DFT results

Formula & Symmetry & Case & Method & Result \\
\hline
MgLa2Ni2 & P4/mbm & -1% biaxial strain in the (001) plane & PET-OMAD-S (machine-learned potential) & energy relative to the unstrained cell 1.567 meV/atom; mean in-plane stress, positive in tension -1.173 GPa \\
gallium phosphide (GaP) & R-3m, no. 166 & +0.75% (0001) biaxial strain & r2SCAN & energy relative to the unstrained cell 1.340 meV/atom; mean in-plane stress, positive in tension 1.413 GPa \\
GaInN2 & P-4m2, no. 115 & ε = +3% along [110], all other strain components zero & PBE+D4 & energy relative to the unstrained cell 7.246 meV/atom; uniaxial stress, positive in tension 5.947 GPa \\
10H-zinc sulfide & - & (0001) biaxial strain, ε∥ = +1.6%, ε⊥ = 0 & Stillinger-Weber (force field) & energy relative to the unstrained cell 4.928 meV/atom; mean in-plane stress, positive in tension 2.401 GPa \\
CoZnSiO4 & Imma & +1% biaxial strain in the (100) plane & rigid-ion Morse (force field) & energy relative to the unstrained cell 2.142 meV/atom; mean in-plane stress, positive in tension 3.410 GPa \\
marcasite-type RuAs2 & Pnnm & +2.4% biaxial strain in the (001) plane, other dimensions held & MACE-MPA-0 (machine-learned potential) & energy relative to the unstrained cell 24.61 meV/atom; mean in-plane stress, positive in tension 8.843 GPa \\
SnF2Br2 & Cmmm, no. 65 & (010) biaxial strain, ε∥ = +2.4%, ε⊥ = 0 & rVV10 & energy relative to the unstrained cell 10.55 meV/atom; mean in-plane stress, positive in tension 2.336 GPa \\
K2TiF6 & P-3m1 & +3% shear strain between [11-20] and [1-100] & PET-OMat-S (machine-learned potential) & energy relative to the unstrained cell 0.788 meV/atom; shear stress 0.536 GPa \\
magnesium metasilicate (MgSiO3) & C2/m, no. 12 & (100) biaxial strain, ε∥ = +3%, ε⊥ = 0 & rigid-ion Morse (force field) & energy relative to the unstrained cell 22.06 meV/atom; mean in-plane stress, positive in tension 10.72 GPa \\
zinc silicon nitride (ZnSiN2) & R-3m, no. 166 & -2% (0001) biaxial strain & PBEsol & energy relative to the unstrained cell 13.98 meV/atom; mean in-plane stress, positive in tension -14.11 GPa \\
VTaSe5 & Pm, no. 6 & +2% (001) biaxial strain & PET-OMat-S+D3(BJ) (machine-learned potential) & energy relative to the unstrained cell 2.106 meV/atom; mean in-plane stress, positive in tension 0.598 GPa \\
MoWS2Se2 & Cm, no. 8 & +1.6% uniaxial strain parallel to [010] & PBE+D3(BJ) & energy relative to the unstrained cell 2.772 meV/atom; uniaxial stress, positive in tension 3.028 GPa \\
Si5C3 & Cm & +1.5% shear strain between [001] and [010] & MEAM (force field) & energy relative to the unstrained cell 0.809 meV/atom; shear stress 1.368 GPa \\
Ti3Nb5N8 & P2/m, no. 10 & -2% uniaxial strain parallel to [010] & MACE-MPA-0 (machine-learned potential) & energy relative to the unstrained cell 3.467 meV/atom; uniaxial stress, positive in tension -5.438 GPa \\
Zr3HfO8 & P-4m2, no. 115 & (001) biaxial strain, ε∥ = -2.4%, ε⊥ = 0 & SevenNet-0 (machine-learned potential) & energy relative to the unstrained cell 22.61 meV/atom; mean in-plane stress, positive in tension -13.32 GPa \\
AlCuCo & F-43m, no. 216 & +1.5% (111) biaxial strain & MACE-MPA-0 (machine-learned potential) & energy relative to the unstrained cell 1.281 meV/atom; mean in-plane stress, positive in tension 1.038 GPa \\